With ωB97M-V//ωB97X-D3(BJ), we obtain for gaseous Fe(acac)3⁺ (triplet, cation of: tris(acetylacetonato)iron) (remark: the quintet is spin-contaminated, so the true gap may differ much; a ground state's spin is unsure) an electronic energy of the S = 2 state relative to the S = 1 state of -0.16 eV.
Calculations on gaseous Co(tBu-dad)2⁺ (triplet, cation of: bis(1,4-di-tert-butyl-1,4-diazabutadiene)cobalt) with r2SCAN-D4//ωB97X-D3(BJ) yield an electronic energy of the S = 2 state relative to the S = 1 state of 0.48 eV.